First-principles data

Calculations on CoRhZnTe [P-4m2] with r2SCAN yield a crystal density of 7.94 g/cc, an energy above the convex hull of competing phases of 198 meV per atom, a crystal binding energy relative to isolated atoms of 3.64 eV per atom and a N(EF) of 0.28 per eV per atom.
With the study of doping limits (r2SCAN, against HSE06's band edges), we obtain for rhombohedral Sr3B2O6 [R-3c] a p-type pinning energy relative to the VBM of 0.53 eV and a CBM energy minus n-type Fermi-level pinning energy of 0.77 eV.
Calculations on rhombohedral ordered Mg0.5Cd0.5S(12-32) [R32] with r2SCAN yield a surface energy of 0.38 J/m².
Calculations on cubic V3Be3Li4O12Cl [P-43n] with r2SCAN+U, of the electrons alone, at long wavelengths yield an index of refraction (n) of 1.746 and a birefringence magnitude of 0.000.
With HSE06, we obtain for Sr23CdSi8O40 [P4] a theoretical bandgap of 4.99 eV.
With r2SCAN, we obtain for NiSiP [P213] a mean atomic volume of 14.0 Å³ per atom.
With r2SCAN, we obtain for monoclinic W3Al2N6(010) [Cm] a surface energy of 2.46 J/m².
Calculations on hexagonal Na2Se [P6_3/mmc] (against: water) with DD-RSH-CAM yield a theoretical Eg (DD-RSH-CAM) of 3.89 eV.
Calculations on orthorhombic EuLaN3 [Cmcm] with r2SCAN yield a magnetic energy difference ΔE = E_other − EFM (lowest-energy other order) of 8 meV per magnetic atom.
With r2SCAN, we obtain for Ti19GeS36 [P-3m1] a net magnetization of 0.00 Bohr magnetons per atom.
With r2SCAN, we obtain for orthorhombic TiYO3(100) a r²SCAN adsorption energy E_ads of molecularly adsorbed NH3 of -0.91 eV.
Calculations on orthorhombic Al2KO2N [Amm2] with r2SCAN+rVV10 yield a mean atomic volume of 12.4 Å³ per atom.
Calculations on ScNiBC [P4/nmm] with r2SCAN yield a formation enthalpy of -0.63 eV per atom.
Calculations on L12 Pd3Fe(111) with r2SCAN yield a work function φ of 4.92 eV.
As measured, MgS (Fm-3m) has a density of 2.68 g/cm³ (pycnometry) and a cohesive energy of 4 eV per atom (from formation heats). Calculations on hexagonal MgS [P6_3/mmc] with r2SCAN+rVV10 yield a crystal density of 2.67 g/cc and a crystal binding energy relative to isolated atoms of 4.13 eV per atom.
With RPBE, we obtain for tetragonal Ni5NaGe3 [P4/mmm] (remark: on (001)) a zero-charge potential calculated with the RPBE functional of -1.77 V and a double-layer capacitance (RPBE) of 14.9 μF/cm².
With r2SCAN+rVV10, we obtain for monoclinic Sn4Se9 [C2/m] a mean atomic volume of 26.9 Å³ per atom.
With r2SCAN, we obtain for orthorhombic YLaCaO4 [Pnma] a mean atomic volume of 14.7 Å³ per atom.
With r2SCAN, we obtain for rhombohedral Mg24Sr11Sb24 [R-3] a bulk modulus B0 of 39 GPa.
With r2SCAN, we obtain for rhombohedral Hf11Sc3C13 [R-3m] (remark: the magnetic order is undecided) a net magnetization of 0.03 Bohr magnetons per atom.
With r2SCAN, we obtain for Heusler AlMnIr2 a crystal density of 14.11 g/cc, a crystal binding energy relative to isolated atoms of 6.02 eV per atom and a N(EF) of 0.444 per eV per atom.
Measurements on GeS2 (phase not stated) find a density of 3.01 g/cm³. Calculations on 1T-GeS2 [P-3m1] with optB86b-vdW yield a crystal density of 3.82 g/cc and an energy above the convex hull of competing phases of 80 meV per atom.
With r2SCAN, we obtain for orthorhombic ordered Mg0.5Zn0.5As2(100) [F222] a surface energy of 0.60 J/m².
Calculations on triclinic ZnCd2MgGe4N8 [P1] with HSE06+D3 yield a theoretical minimum direct band gap of 3.09 eV, a theoretical E_gap with SO coupling of 3.09 eV, a crystal density of 6.21 g/cc and an energy above the convex hull of competing phases of 26 meV per atom.
Experiment gives LuCuSe2 (trigonal, P-3) a density of 7.35 g/cm³ (X-ray). Calculations on LuCuSe2 [C2/m] with r2SCAN yield a crystal density of 7.39 g/cc, an energy above the convex hull of competing phases of 10 meV per atom and a crystal binding energy relative to isolated atoms of 4.68 eV per atom.
Calculations on cubic K3SbS3 [P2_13] with r2SCAN+rVV10 yield a mean atomic volume of 29.5 Å³ per atom.
Calculations on hexagonal Ti3Zr6Au2N8 [P6_3/mmc] with r2SCAN yield a formation enthalpy of -1.60 eV per atom.
Calculations on AgCu2PS4 [Pmn21] with r2SCAN yield a r2SCAN electronic dielectric constant of 7.81.
Calculations on the (105) surface of SmTc2Si2 [I4/mmm] with r2SCAN yield a work function φ of 3.74 eV.
Calculations on MoOsB4 [Pmma] with r2SCAN yield a formation enthalpy of -0.38 eV per atom.
With r2SCAN+rVV10, we obtain for monoclinic ScMgCsSe2S [P2/m] a formation enthalpy of -1.73 eV per atom.
Calculations on monoclinic Mg8Cu16GeSi8Se23S8 [Cm] with r2SCANh yield a theoretical bandgap of 1.14 eV.